DFT results

Within transition-state theory on rev-vdW-DF2//r2SCAN+rVV10, bis(cyclopentadienyl)dimethylhafnium adsorbed on a full inhibitor layer of (dimethylamino)trimethylsilane (bound by SiMe3(NMe2) → SiC5H14N* + ½ H2; 1.9 per nm²), less one molecule per cell, on Ru (0001), bare (at a gas pressure of 10 Pa, in a 1.57 nm² simulation cell) (remark: not checked against measurements; the inhibitors move aside, over an unknown barrier; with estimated vibrations) is found to have a log10 of the equilibrium site occupancy (fraction of sites) by the intact molecule at 250 °C, neglecting reactions of -2.9.